First-principles data

crystal	symmetry	theory	remark	energy of formation [eV per atom]
RuW3	Pm-3n	rMS-RPBEl	-	0.08
HfTe3 (hafnium tritelluride)	P2_1/m	r²SCAN+D3(BJ)	-	-0.74
SnFeMnNb	F-43m	RPA@r²SCAN	-	-0.12
AuYF6	R-3	WC	doubtful: it relaxed to a cell whose proportions differ from the given one's by over 8%	-2.38
CaRhF6	R-3	DFT (LDA)	doubtful: it includes the strain energy of another functional's geometry	-2.59
AlAsSe3	C2/m	HSE06+D3(BJ)	-	-0.46
Zn2PdY3	P-3m1	DFT (LDA)	-	-0.54
Ga4ScZr2HfSb4	Imm2	DFT-PBEsol	-	-0.48
ordered Zr0.5Ti0.5V5	C2/m	optB88-vdW	doubtful: it includes the strain energy of another functional's geometry	0.08
LaCaCsBr6	P312	PET-MAD-S 1.6 (machine-learned potential)	-	-2.36
In2CdGeSbAs3	Cm	r²SCAN+D3(BJ)	doubtful: it includes the strain energy of another functional's geometry	-0.19
Ru2ZrN3	P4/mmm	DFT-HSE06	doubtful: it includes the strain energy of another functional's geometry	-0.19